First-principles data

| Formula | Symmetry | Theory | Heat of formation [eV per atom] |
|---|---|---|---|
| tetragonal LiMgLaPd2 | I-4m2, no. 119 | r²SCAN+SOC | -0.63 |